Computed values

Compound & Symmetry & System & Method & d(Mo–Mo) (most elongated Mo–Mo bond, tensile strain ε = 0%) [Å] & d(Mo–Mo) (most elongated Mo–Mo bond, tensile strain ε = 1%) [Å] & d(Mo–Mo) (most elongated Mo–Mo bond, tensile strain ε = 2.5%) [Å] & d(Mo–Mo) (most elongated Mo–Mo bond, tensile strain ε = 5%) [Å] & d(Mo–Mo) (most elongated Mo–Mo bond, tensile strain ε = 7.5%) [Å] & d(Mo–Mo) (most elongated Mo–Mo bond, tensile strain ε = 10%) [Å] \\
\hline
molybdenum & Im-3m & [110] tensile deformation with full transverse and shear relaxation & r²SCAN & 2.729 & 2.746 & 2.771 & 2.814 & 2.858 & 2.903 \\